Relaxed structures from a DFT study of an ordered monolayer of the carboxylic acid C12H22O2 (R-COOH → RCOO* + ½ H2, R = undec-10-enyl) on bare Ag(111)

They can include metastable forms, forms that only their symmetry keeps from distorting, and reference structures, such as a clean host or a free molecule. Many lattices were held, and may come from another functional. Learned potentials proposed many of the starting structures, and made any amorphous part.

A slab (20 Ag, 24 C, 42 H and 4 O atoms), relaxed in rev-vdW-DF2 with the first 10 atoms held:
90
Lattice="-7.2064 2.4964 0 0 -4.9927 0 0 0 42" pbc="T T F"
Ag -2.882 -3.328 1
Ag 0 -3.328 1
Ag -4.324 -0.832 1
Ag -1.441 -0.832 1
Ag -5.765 1.664 1
Ag -1.441 -4.161 3.354
Ag -5.765 -1.664 3.354
Ag -2.883 -1.664 3.354
Ag 0 -1.664 3.354
Ag -4.324 0.832 3.354
Ag -4.33 -2.534 5.698
Ag -1.441 -2.521 5.741
Ag -5.788 -0.049 5.714
Ag -2.881 -0.017 5.72
Ag -0.024 -0.039 5.72
Ag -4.33 -0.844 7.991
Ag -5.76 1.615 7.989
Ag -2.887 -3.37 8.073
Ag -7.2 -0.901 8.102
Ag -1.458 -0.892 8.112
O -0.499 -4.535 10.084
O -2.405 -2.225 10.068
O -4.172 -0.804 10.192
O -5.883 1.598 10.19
C -3.352 -1.624 10.699
C -6.89 2.179 10.7
H -0.516 -1.617 12.102
H -4.035 -2.955 12.157
C -3.53 -1.969 12.169
C -7.179 1.844 12.152
H -5.307 -0.778 12.438
H -1.74 0.558 12.404
H -2.539 -2.14 12.619
H -6.221 1.624 12.65
C -0.787 -4.618 12.93
H -0.253 -3.65 12.931
C -4.352 -0.955 12.962
H -3.827 0.018 12.958
H -5.154 -2.353 14.406
C -4.602 -1.393 14.404
H -1.591 -1.033 14.362
C -1.034 -0.077 14.37
H -2.766 -3.826 14.732
H -6.34 -0.143 14.729
H -3.638 -1.604 14.905
H -0.066 -0.3 14.857
C -1.797 -4.052 15.216
H -1.239 -3.096 15.232
C -5.377 -0.364 15.228
H -4.817 0.59 15.238
H -2.603 -0.478 16.635
H -6.198 -1.764 16.656
C -5.636 -0.81 16.666
C -2.042 0.476 16.652
H -3.775 -3.28 17.018
H -0.163 -2.058 17.015
H -1.074 0.246 17.135
H -4.672 -1.036 17.16
C -2.804 -3.5 17.5
H -2.25 -2.542 17.509
C -6.401 0.216 17.502
H -5.842 1.171 17.511
H -7.185 -1.205 18.931
C -6.645 -0.239 18.941
H -3.586 0.07 18.929
C -3.044 1.035 18.939
H -4.813 -2.766 19.281
H -1.209 -1.544 19.293
H -2.074 -4.162 19.43
H -5.676 -0.441 19.433
C -3.836 -2.948 19.768
H -3.314 -1.973 19.762
C -0.23 -1.728 19.774
H -6.913 1.743 19.769
C -4.071 -3.388 21.221
H -0.923 -3.181 21.212
C -0.453 -2.177 21.225
H -4.538 0.599 21.21
H -5.927 -2.224 21.506
H -2.298 -1 21.545
H -3.108 -3.504 21.749
H -6.692 0.194 21.742
C -4.956 -2.44 21.972
C -1.324 -1.232 21.997
C -4.667 -1.854 23.137
C -1.013 -0.671 23.169
H -3.715 -2.027 23.646
H -5.376 -1.179 23.624
H -0.055 -0.865 23.659
H -1.703 0.009 23.676

A slab (20 Ag, 24 C, 42 H and 4 O atoms), relaxed in rev-vdW-DF2 with the first 10 atoms held:
90
Lattice="-7.2064 2.4964 0 0 -4.9927 0 0 0 42" pbc="T T F"
Ag -2.882 -3.328 1
Ag 0 -3.328 1
Ag -4.324 -0.832 1
Ag -1.441 -0.832 1
Ag -5.765 1.664 1
Ag -1.441 -4.161 3.354
Ag -5.765 -1.664 3.354
Ag -2.883 -1.664 3.354
Ag 0 -1.664 3.354
Ag -4.324 0.832 3.354
Ag -4.329 -2.532 5.696
Ag -1.442 -2.518 5.742
Ag -5.788 -0.047 5.71
Ag -2.88 -0.013 5.721
Ag -0.024 -0.036 5.719
Ag -4.332 -0.847 7.988
Ag -5.761 1.613 7.987
Ag -2.888 -3.373 8.074
Ag -7.202 -0.902 8.099
Ag -1.461 -0.894 8.113
O -0.524 -4.549 10.078
O -2.418 -2.236 10.074
O -4.176 -0.804 10.191
O -5.901 1.594 10.188
C -3.363 -1.629 10.701
C -6.913 2.169 10.696
H -4.061 -2.963 12.146
H -0.537 -1.631 12.097
C -7.204 1.832 12.148
C -3.552 -1.98 12.167
H -5.325 -0.783 12.434
H -1.761 0.554 12.398
H -2.566 -2.159 12.623
H -6.244 1.616 12.644
C -0.813 -4.633 12.928
H -0.27 -3.67 12.941
C -4.375 -0.97 12.964
H -3.845 0 12.977
H -1.628 -1.058 14.345
H -5.198 -2.383 14.381
C -4.639 -1.428 14.398
C -1.071 -0.102 14.364
H -2.801 -3.85 14.729
H -6.37 -0.17 14.736
H -3.681 -1.654 14.901
H -0.106 -0.331 14.855
C -1.837 -4.087 15.217
C -5.413 -0.41 15.237
H -1.276 -3.135 15.256
H -4.846 0.54 15.274
H -6.257 -1.834 16.628
H -2.656 -0.539 16.601
C -2.093 0.412 16.642
C -5.687 -0.887 16.664
H -3.825 -3.347 17.032
H -0.206 -2.13 17.029
H -1.128 0.169 17.125
H -4.729 -1.133 17.159
C -2.857 -3.582 17.512
H -2.3 -2.626 17.546
C -6.448 0.128 17.516
H -5.884 1.079 17.544
H -0.039 -3.809 18.917
C -6.702 -0.35 18.947
H -3.64 -0.047 18.906
C -3.101 0.919 18.939
H -4.875 -2.897 19.31
H -1.269 -1.665 19.306
H -5.738 -0.565 19.442
H -2.133 0.707 19.429
C -3.896 -3.082 19.788
H -3.377 -2.106 19.793
C -0.289 -1.846 19.786
H -6.976 1.626 19.784
C -4.119 -3.544 21.236
H -0.991 -3.299 21.222
C -0.515 -2.298 21.237
H -4.589 0.445 21.216
H -5.968 -2.379 21.56
H -2.362 -1.129 21.557
H -3.152 -3.671 21.754
H -6.755 0.067 21.756
C -4.991 -2.601 22.008
C -1.385 -1.35 22.006
C -4.68 -2.026 23.173
C -1.073 -0.773 23.169
H -3.719 -2.205 23.662
H -5.376 -1.35 23.677
H -0.112 -0.953 23.659
H -1.768 -0.096 23.673

A slab (20 Ag, 24 C, 42 H and 4 O atoms), relaxed in rev-vdW-DF2 with the first 10 atoms held:
90
Lattice="-7.2064 2.4964 0 0 -4.9927 0 0 0 42" pbc="T T F"
Ag -2.882 -3.328 1
Ag 0 -3.328 1
Ag -4.324 -0.832 1
Ag -1.441 -0.832 1
Ag -5.765 1.664 1
Ag -1.441 -4.161 3.354
Ag -5.765 -1.664 3.354
Ag -2.883 -1.664 3.354
Ag 0 -1.664 3.354
Ag -4.324 0.832 3.354
Ag -4.342 -2.531 5.708
Ag -1.448 -2.54 5.699
Ag -2.901 -0.054 5.701
Ag -5.775 -0.018 5.744
Ag 0.001 -0.014 5.744
Ag -2.889 -3.414 7.979
Ag -1.462 -0.879 7.994
Ag -0.021 -3.354 8.109
Ag -4.338 -0.889 8.076
Ag -5.753 1.629 8.112
O -4.857 -2.117 10.057
O -6.766 0.183 10.12
O -3.05 -3.486 10.184
O -1.329 -0.884 10.183
C -3.887 -2.682 10.689
C -0.344 -1.491 10.709
H -6.743 -2.645 12.087
H -3.218 -1.315 12.12
C -3.703 -2.311 12.151
C -0.051 -1.128 12.154
H -1.891 -3.448 12.429
H -5.452 0.218 12.419
H -4.692 -2.154 12.609
H -1.012 -0.926 12.656
C -2.852 -3.297 12.949
H -6.915 -0.612 12.94
C -6.413 0.373 12.939
H -3.346 0.707 12.947
C -2.618 -2.849 14.392
H -2.1 -1.871 14.393
C -6.186 0.835 14.379
H -5.669 1.813 14.372
H -0.833 -4.027 14.724
H -4.404 -0.335 14.745
H -3.59 -2.67 14.891
H -7.163 1.02 14.865
C -1.807 -3.849 15.216
H -5.901 -1.13 15.235
C -5.383 -0.152 15.224
H -2.326 0.166 15.218
C -1.577 -3.4 16.659
H -1.055 -2.424 16.657
C -5.167 0.318 16.663
H -4.647 1.295 16.652
H -7.002 -2.083 17.011
H -3.387 -0.853 17.032
H -2.552 -3.217 17.148
H -6.147 0.505 17.141
C -0.774 -4.398 17.495
H -4.885 -1.648 17.517
C -4.367 -0.67 17.511
H -1.293 -0.382 17.497
C -0.552 -3.941 18.938
H -0.043 -2.959 18.934
H -3.638 0.772 18.949
C -4.149 -0.209 18.953
H -5.957 -2.588 19.292
H -2.351 -1.356 19.297
H -1.53 -3.77 19.425
H -5.127 -0.036 19.439
C -6.942 -2.431 19.77
H -3.831 -2.187 19.77
C -3.333 -1.2 19.781
H -0.231 -0.923 19.764
C -6.733 -1.979 21.224
H -6.276 -0.969 21.214
C -3.115 -0.76 21.236
H -2.661 0.251 21.232
H -4.879 -3.141 21.544
H -1.252 -1.913 21.523
H -0.498 -4.364 21.735
H -4.083 -0.658 21.757
C -5.853 -2.914 21.998
C -2.223 -1.701 21.989
C -2.509 -2.284 23.157
C -6.157 1.519 23.172
H -1.798 -2.955 23.645
H -3.462 -2.114 23.664
H -5.46 0.847 23.679
H -7.115 1.706 23.664

A slab (12 Ag, 12 C, 21 H and 2 O atoms), relaxed in rev-vdW-DF2 with the first 6 atoms held:
47
Lattice="-4.3238 2.4964 0 0 -4.9927 0 0 0 42" pbc="T T F"
Ag 0 -3.328 1
Ag -1.441 -0.832 1
Ag -2.882 1.664 1
Ag -2.883 -1.664 3.354
Ag 0 -1.664 3.354
Ag -1.441 0.832 3.354
Ag -1.447 -2.486 5.742
Ag -2.891 0 5.738
Ag -4.312 2.484 5.725
Ag -1.451 -0.865 8.073
Ag -4.298 -0.824 8.053
Ag -2.889 1.658 8.093
O -0.783 0.377 9.932
O -2.562 -3.279 10.351
C -1.54 -3.927 10.716
H -0.094 -0.777 12.085
C -1.112 -3.879 12.171
H -0.194 -3.26 12.195
H -1.881 -3.349 12.754
H -1.723 -0.874 12.788
C -0.799 -0.264 12.761
H -3.603 -2.036 14.111
H -3.52 0.428 14.146
C -0.202 -0.151 14.164
H -0.893 0.41 14.823
C -4.196 1.002 14.811
H -0.795 -2.101 14.898
H -2.62 -3.249 16.094
H -2.559 -0.782 16.194
C -3.548 1.145 16.188
H -4.216 1.73 16.849
C -3.221 -0.189 16.856
H -4.15 -0.784 16.959
H -1.625 0.546 18.12
C -2.564 -0.032 18.226
H -1.588 -1.967 18.283
C -2.263 -1.361 18.916
H -3.217 0.578 18.88
H -3.197 -1.947 19.01
H -0.695 -0.613 20.202
C -1.643 -1.178 20.309
H -0.663 -3.154 20.508
H -2.312 -0.556 20.929
C -1.371 -2.476 21.006
C -1.94 -2.858 22.152
H -1.716 -3.823 22.614
H -2.652 -2.212 22.675

A slab (12 Ag, 12 C, 21 H and 2 O atoms), relaxed in rev-vdW-DF2 with the first 6 atoms held:
47
Lattice="-4.3238 2.4964 0 0 -4.9927 0 0 0 42" pbc="T T F"
Ag 0 -3.328 1
Ag -1.441 -0.832 1
Ag -2.882 1.664 1
Ag -2.883 -1.664 3.354
Ag 0 -1.664 3.354
Ag -1.441 0.832 3.354
Ag -1.42 -2.505 5.723
Ag -2.874 -0.002 5.724
Ag -0.008 -0.006 5.758
Ag -2.859 1.609 8.036
Ag -4.299 -0.821 8.072
Ag -1.409 -0.834 8.107
O -2.159 -2.165 9.934
O -3.939 -0.833 10.348
C -3.149 -1.766 10.663
H -3.318 1.392 11.701
C -3.366 -2.527 11.96
H -1.193 0.087 11.983
H -2.491 -2.338 12.609
C -0.35 -4.688 12.666
H -0.396 -3.601 12.855
H -0.49 -1.549 13.779
C -0.525 -0.46 13.977
H -2.686 -0.336 14.034
H -3.993 2.247 14.648
C -1.828 -0.115 14.698
H -1.863 0.977 14.877
H -1.97 -1.94 15.856
C -2.012 -0.847 16.027
H -4.172 -0.733 16.067
H -1.159 -0.616 16.695
C -3.32 -0.495 16.733
H -3.364 0.6 16.893
H -3.469 -2.304 17.915
H -1.344 -3.591 18.134
C -3.504 -1.208 18.072
H -2.649 -0.975 18.735
C -0.482 -3.334 18.779
H -0.525 -2.237 18.917
H -0.617 -0.121 19.999
C -0.635 -4.015 20.147
H -2.836 1.093 20.34
C -1.9 -3.63 20.849
H -4.089 -1.272 20.78
C -1.96 -2.974 22.011
H -2.914 -2.704 22.471
H -1.051 -2.684 22.547

A slab (12 Ag, 12 C, 21 H and 2 O atoms), relaxed in rev-vdW-DF2 with the first 6 atoms held:
47
Lattice="-4.3238 2.4964 0 0 -4.9927 0 0 0 42" pbc="T T F"
Ag 0 -3.328 1
Ag -1.441 -0.832 1
Ag -2.882 1.664 1
Ag -2.883 -1.664 3.354
Ag 0 -1.664 3.354
Ag -1.441 0.832 3.354
Ag -1.43 -2.5 5.723
Ag -2.876 0.006 5.726
Ag -0.013 -0.006 5.761
Ag -4.313 -0.813 8.055
Ag -1.415 -0.825 8.116
Ag -2.866 1.619 8.056
O -2.183 -2.123 9.955
O -3.891 -0.683 10.319
C -3.165 -1.661 10.658
H -3.423 1.519 11.723
H -1.283 0.261 11.893
C -3.458 -2.393 11.956
C -0.463 -4.511 12.601
H -2.609 -2.206 12.641
H -0.498 -3.418 12.759
H -0.664 -1.341 13.756
C -0.697 -0.246 13.924
H -2.859 -0.107 13.909
H -4.187 -2.524 14.619
C -2.02 0.124 14.593
H -2.055 -3.772 14.749
H -2.201 -1.678 15.779
H -0.077 -2.955 15.943
C -2.238 -0.581 15.931
H -1.395 -0.346 16.61
C -3.554 -0.209 16.612
H -3.594 0.889 16.749
H -3.729 -1.993 17.83
H -1.59 -3.247 18.026
C -3.75 -0.893 17.965
H -2.893 -0.657 18.624
C -0.723 -2.989 18.665
H -0.752 -1.889 18.783
H -0.868 0.248 19.918
C -0.88 -3.643 20.046
H -3.081 1.482 20.241
H -0.008 -3.39 20.673
C -2.142 -3.24 20.744
C -2.194 -2.57 21.898
H -3.143 -2.288 22.359
H -1.28 -2.279 22.427

A slab (28 Ag, 24 C, 42 H and 4 O atoms), relaxed in rev-vdW-DF2 with the first 14 atoms held:
98
Lattice="-10.089 -2.4964 0 0 -4.9927 0 0 0 42" pbc="T T F"
Ag -7.206 -5.825 1
Ag -4.324 -5.825 1
Ag -8.648 -3.328 1
Ag -5.765 -3.328 1
Ag -2.882 -3.328 1
Ag 0 -3.328 1
Ag -1.441 -0.832 1
Ag -8.648 -6.657 3.354
Ag -7.206 -4.161 3.354
Ag -4.324 -4.161 3.354
Ag -1.441 -4.161 3.354
Ag -5.765 -1.664 3.354
Ag -2.883 -1.664 3.354
Ag 0 -1.664 3.354
Ag -8.685 -5.003 5.693
Ag -5.788 -5.007 5.687
Ag -0.037 -4.993 5.739
Ag -7.237 -2.535 5.728
Ag -4.34 -2.51 5.713
Ag -2.891 -4.998 5.758
Ag -1.478 -2.498 5.762
Ag -7.243 -5.873 8.009
Ag -4.377 -5.861 8.014
Ag -5.814 -3.332 8.049
Ag -0.024 -3.352 8.065
Ag -8.667 -3.345 8.071
Ag -2.909 -3.288 8.12
Ag -1.48 -0.803 8.161
O -5.33 -4.531 9.936
O -9.266 -4.651 9.977
O -3.323 -3.556 10.352
O -1.071 -0.986 10.42
C -4.268 -4.346 10.649
C -0.064 -1.663 10.78
H -5.723 -1.616 11.456
H -3.306 -0.915 11.66
C -4.134 -5.207 11.889
H -0.981 -3.827 12.084
C -5.395 -5.963 12.292
C -9.957 -4.466 12.257
H -8.948 -4.888 12.39
H -6.221 -5.248 12.462
H -3.762 -4.572 12.709
H -1.926 -2.477 12.704
H -10.016 -3.52 12.825
C -0.933 -2.956 12.765
H -6.847 -3.153 13.201
H -4.383 -2.564 13.339
C -5.175 -1.818 13.542
H -1.862 -5.221 14.005
C -6.438 -2.531 14.022
H -9.774 -6.443 14.237
C -0.665 -3.43 14.196
H -7.218 -6.771 14.25
H -4.787 -6.176 14.361
C -1.759 -4.371 14.706
H -2.73 -3.838 14.68
H -0.578 -2.558 14.874
H -7.889 -4.717 14.998
H -5.431 -4.164 15.017
C -6.193 -3.397 15.256
C -7.448 -4.083 15.791
H -2.746 -1.696 15.852
H -8.212 -3.317 16.026
C -1.535 -4.914 16.117
H -5.75 -2.773 16.057
H -0.572 -0.469 16.155
H -3.629 -5.297 16.489
C -2.666 -0.85 16.563
H -8.828 -6.31 16.797
H -6.406 -5.687 16.802
H -1.438 -4.075 16.833
C -7.18 -4.929 17.036
C -8.425 -5.632 17.572
H -3.719 -3.173 17.699
H -9.22 -4.886 17.765
H -6.747 -4.288 17.829
C -2.515 -1.396 17.983
H -1.564 -1.957 18.072
H -4.633 -1.763 18.247
C -3.677 -2.304 18.384
H -9.752 -2.942 18.649
H -2.44 -5.545 18.696
H -7.329 -2.14 18.676
C -8.158 -6.422 18.862
C -9.358 -7.178 19.341
H -4.763 -4.668 19.603
H -7.808 -5.733 19.653
C -3.595 -2.804 19.835
H -2.627 -3.323 19.974
C -4.726 -3.728 20.172
C -9.981 -6.991 20.508
H -3.598 -1.941 20.526
H -0.767 -5.084 20.792
C -5.691 -3.472 21.06
H -9.633 -6.242 21.226
H -6.51 -4.172 21.24
H -5.697 -2.544 21.641

A slab (28 Ag, 24 C, 42 H and 4 O atoms), relaxed in rev-vdW-DF2 with the first 14 atoms held:
98
Lattice="-5.7651 -4.9927 0 1.4413 -7.4891 0 0 0 42" pbc="T T F"
Ag -4.324 -10.818 1
Ag -2.882 -8.321 1
Ag 0 -8.321 1
Ag -4.324 -5.825 1
Ag -1.441 -5.825 1
Ag -2.882 -3.328 1
Ag 0 -3.328 1
Ag -4.324 -9.153 3.354
Ag -1.441 -9.153 3.354
Ag -2.883 -6.657 3.354
Ag 0 -6.657 3.354
Ag -4.324 -4.161 3.354
Ag -1.441 -4.161 3.354
Ag 0 -1.664 3.354
Ag -2.913 -9.978 5.714
Ag -4.357 -7.456 5.733
Ag -1.466 -7.48 5.689
Ag 1.417 -7.477 5.705
Ag -2.918 -4.986 5.709
Ag -0.012 -4.955 5.731
Ag -1.466 -2.502 5.748
Ag -4.407 -10.812 8.041
Ag -2.892 -8.321 7.991
Ag -0.04 -8.31 8.042
Ag -1.467 -5.815 8.02
Ag -4.356 -5.781 8.099
Ag -2.873 -3.315 8.079
Ag -0.012 -3.291 8.166
O -3.702 -4.427 10.037
O -2.966 -8.221 10.183
O -4.35 -11.062 10.278
O -5.116 -7.48 10.25
C -3.201 -11.357 10.724
C -3.968 -7.691 10.769
H -1.417 -9.519 11.673
H -2.234 -5.783 11.717
H -1.573 -7.368 12.107
H -2.166 -3.607 12.057
C -2.89 -11.019 12.17
C -3.731 -7.26 12.209
C -2.343 -6.638 12.409
C -2.95 -2.892 12.357
H -3.69 -10.359 12.541
H -4.539 -6.572 12.503
H -3.838 -8.161 12.845
H -4.393 -4.467 12.754
H 0.247 -8.477 13.331
H -0.552 -4.744 13.341
H 0.068 -6.34 13.76
C -2.088 -6.183 13.844
H -0.576 -2.581 13.766
C -2.729 -2.436 13.798
C -0.692 -5.588 14.043
C -1.346 -1.833 14.031
H -2.063 -9.186 14.075
H -2.848 -5.437 14.144
H -2.221 -7.038 14.535
H -2.874 -3.292 14.487
H -4.684 -8.643 15.023
H -5.366 -4.888 15.031
H -4.043 -10.24 15.413
H -4.734 -6.486 15.432
C -0.441 -5.119 15.477
C -1.129 -1.362 15.468
C -4.82 -9.507 15.702
H -0.464 -8.111 15.736
C -5.512 -5.75 15.711
H -1.211 -4.379 15.762
H -0.579 -5.973 16.169
H -1.278 -2.215 16.159
H -3.111 -7.538 16.71
H -3.812 -3.785 16.727
C -4.589 -9.056 17.144
H -2.42 -9.117 17.075
H -3.126 -5.366 17.092
C -5.293 -5.3 17.155
C -3.22 -8.416 17.374
H 1.119 -7.083 17.441
C -3.925 -4.663 17.391
H 0.383 -3.35 17.435
H -4.712 -9.92 17.824
H -5.422 -6.165 17.833
H -1.526 -6.387 18.376
H -2.235 -2.634 18.397
C -2.997 -7.974 18.829
C -3.702 -4.224 18.846
C -1.7 -7.25 19.033
H -3.099 -11.047 19.132
H -3.835 -7.307 19.114
C -2.405 -3.5 19.051
H -3.052 -8.844 19.508
H -3.757 -5.095 19.523
C -0.771 -7.56 19.942
H 0.148 -6.975 20.038
C -1.473 -3.815 19.953
H -0.554 -3.231 20.049
H -0.893 -8.409 20.62
H -1.592 -4.668 20.627

A slab (28 Ag, 24 C, 42 H and 4 O atoms), relaxed in rev-vdW-DF2 with the first 14 atoms held:
98
Lattice="-10.089 -2.4964 0 0 -4.9927 0 0 0 42" pbc="T T F"
Ag -7.206 -5.825 1
Ag -4.324 -5.825 1
Ag -8.648 -3.328 1
Ag -5.765 -3.328 1
Ag -2.882 -3.328 1
Ag 0 -3.328 1
Ag -1.441 -0.832 1
Ag -8.648 -6.657 3.354
Ag -7.206 -4.161 3.354
Ag -4.324 -4.161 3.354
Ag -1.441 -4.161 3.354
Ag -5.765 -1.664 3.354
Ag -2.883 -1.664 3.354
Ag 0 -1.664 3.354
Ag -8.662 -5.007 5.714
Ag -5.805 -5.005 5.709
Ag -2.891 -5 5.697
Ag -4.345 -2.517 5.689
Ag -1.47 -2.486 5.734
Ag -7.25 -2.519 5.757
Ag -0.018 -0.022 5.769
Ag -4.356 -5.856 7.968
Ag -2.874 -3.29 8.031
Ag -0.034 -3.333 8.019
Ag -7.169 -5.857 8.092
Ag -8.633 -3.367 8.148
Ag -5.765 -3.365 8.077
Ag -1.474 -0.783 8.15
O -9.335 -4.733 10.029
O -3.732 -3.79 10.041
O -7.629 -6.211 10.287
O -2.366 -0.603 10.268
C -8.733 -5.692 10.648
C -3.346 -4.865 10.629
H -6.035 -4.355 11.352
H -9.76 -7.314 11.508
H -1.297 -2.909 11.576
H -4.511 -1.361 11.561
C -9.437 -6.307 11.846
C -4.163 -5.334 11.822
C -5.344 -4.449 12.209
H -4.99 -3.427 12.434
C -0.541 -3.022 12.373
H -8.679 -6.488 12.629
H -0.224 -1.992 12.624
H -3.469 -5.472 12.67
H -8.005 -4.067 13.055
H -6.448 -6.034 13.169
H -3.127 -2.826 13.33
C -6.088 -5.016 13.416
H -1.469 -4.713 13.352
C -1.165 -3.678 13.604
C -7.267 -4.16 13.876
H -6.917 -3.129 14.081
C -2.368 -2.899 14.13
H -5.383 -5.139 14.261
H -2.057 -1.856 14.343
H -0.407 -3.773 14.405
H -9.895 -3.833 14.835
H -8.28 -5.757 14.926
C -7.941 -4.721 15.127
H -4.971 -2.649 15.073
H -3.316 -4.537 15.182
C -3.004 -3.493 15.384
C -9.124 -3.893 15.626
H -8.793 -2.85 15.803
H -7.189 -4.807 15.936
C -4.207 -2.688 15.873
H -3.895 -1.637 16.039
H -2.249 -3.556 16.191
H -1.648 -1.154 16.63
H -10.061 -5.495 16.739
H -6.823 -2.428 16.833
C -9.744 -4.447 16.908
H -5.153 -4.277 16.998
C -4.838 -3.227 17.156
C -0.851 -1.135 17.396
H -0.559 -5.065 17.499
C -6.039 -2.401 17.613
H -5.743 -6.331 17.705
H -8.974 -4.492 17.701
H -4.077 -3.255 17.958
H -3.49 -0.907 18.461
H -8.705 -2.184 18.608
H -1.673 -2.698 18.651
C -1.418 -1.622 18.739
H -6.873 -3.943 18.884
C -6.632 -2.864 18.953
C -2.634 -0.848 19.147
C -7.867 -2.096 19.314
H -0.64 -1.542 19.52
H -5.874 -2.756 19.751
C -2.734 -5.073 20.236
C -8.007 -6.297 20.38
H -3.644 -4.512 20.461
H -8.931 -5.745 20.568
H -1.904 -4.977 20.942
H -7.197 -6.17 21.105
